- N at the Σ3 [11̄0] symmetric tilt grain boundary with (111) boundary plane in bcc W, interstitial solute, N/A = 2.87 nm⁻²: PBEsol + spin-orbit coupling + Landauer transport (remark: the same calculation in r2SCAN missed its lab check on pure metals' clean boundaries; the functionals differ widely on the added resistance; may not be converged) specific resistance added to the clean boundary's -0.060 fΩ m², specific resistance 1.39 fΩ m², mean electron reflection probability 52.4 %, Landauer conductance per area 0.3773 ×10¹⁵ S/m²
- Ag impurity in a Σ3 [11̄0](112) symmetric tilt boundary of FCC Ir, replacing Ir, 2.76 solute atoms per nm²: PBEsol + Landauer transport (remark: the same calculation in r2SCAN missed its lab check on pure metals' clean boundaries; may not be converged) specific resistance added to the clean boundary's 0.080 fΩ m², specific resistance 0.642 fΩ m², mean electron reflection probability 56.4 %, Landauer conductance per area 0.8780 ×10¹⁵ S/m²
- Co substituting for Al at the Σ7 (321)[-111] symmetric tilt grain boundary in CsCl-type NiAl, 1.09 solute atoms per nm²: r2SCAN + Landauer transport (remark: this method missed its lab check on pure metals' clean boundaries; what a magnetic solute adds depends strongly on the functional; may not be converged) specific resistance added to the clean boundary's 0.022 fΩ m², specific resistance 0.761 fΩ m², mean electron reflection probability 44.3 %, Landauer conductance per area 0.5816 ×10¹⁵ S/m²